Computed values

When In2Bi2S5 [P-3m1, no. 164] (lattice parameters set to In2Bi2Se5 values) is calculated with rVV10, the density of states within about 0.2 eV of the Fermi energy is 0.269 states/eV per atom.
When MgHf3N4 [Pm-3m, no. 221] is calculated with AM05, the density of states within about 0.2 eV of the Fermi energy is 0.148 states/eV per atom.
When CaAuInGa [C2/m, no. 12] (pressurized to 1.5 GPa) is calculated with WC, the density of states within about 0.2 eV of the Fermi energy is 0.309 states/eV per atom.
We ran HSE12s on HfTa2N [P4/nmm, no. 129] and found that its density of states within about 0.2 eV of the Fermi energy is 0.471 states/eV per atom.
When W2CuCS2 [P3m1] (on the lattice of Nb2CuCS2) is calculated with HSE12s, the density of states within about 0.2 eV of the Fermi energy is 0.330 states/eV per atom.
When Sn2HfTe6 [C2/m, no. 12] is calculated with optPBE-vdW, the density of states within about 0.2 eV of the Fermi energy is 0.630 states/eV per atom.
When Ti2WAl3 [Cmmm] is calculated with MS2, the density of states within about 0.2 eV of the Fermi energy is 0.663 states/eV per atom.
We ran optB88-vdW on ScPtC2 [P4/nmm, no. 129] (lattice parameters set to ScCoC2 values) and found that its density of states within about 0.2 eV of the Fermi energy is 0.222 states/eV per atom.
We ran MS2 on PdRhIn2 [P4/mmm] and found that its density of states within about 0.2 eV of the Fermi energy is 0.488 states/eV per atom and its mean magnitude of the group velocity on the Fermi surface is 5.329 10⁵ m/s.
We ran r²SCAN-L on SbSO [I4/mmm, no. 139] (ε_[110] = +1%, uniaxial) and found that its density of states within about 0.2 eV of the Fermi energy is 0.088 states/eV per atom.
When Ni7Al [I4/mmm, no. 139] (+1.5% (100) biaxial strain) is calculated with HSE06, the density of states within about 0.2 eV of the Fermi energy is 0.285 states/eV per atom, the near-E_F spin polarization is -11.43 % and the largest on-site spin moment is 0.991 μB.
We ran HSE06 on Ca2PdAu [Fm-3m, no. 225] (+1% biaxial (110) strain at constant perpendicular cell length) and found that its density of states within about 0.2 eV of the Fermi energy is 0.329 states/eV per atom, its mean magnitude of the group velocity on the Fermi surface is 8.736 10⁵ m/s, its energy relative to the unstrained structure is 1.603 meV/atom and its mean in-plane normal stress in the tension-positive convention is 1.122 GPa.